Within r²SCAN, Ba2SbVO6 (space group I4/mmm) is found to have a largest atomic spin magnetic moment of 1.830 μ_B. LiSiVO5 (space group P21/m) was studied in PBE+U, where its largest atomic spin magnetic moment equals 0.000 μ_B. Within PBE, Li₂CoGeO₄ (space group P2/m) (+1% uniaxial strain along [010]) is found to have a largest atomic spin magnetic moment of 2.545 μ_B, an elastic strain energy of 0.685 meV/atom and a uniaxial stress (tension positive) of 2.583 GPa. In the lab, CrF2 (P21/c) shows an ordered moment of 3.96 μB (for Cr, 4.2 K). Within HSEsol, CrF2 (space group P21/c) is found to have a largest atomic spin magnetic moment of 3.777 μ_B.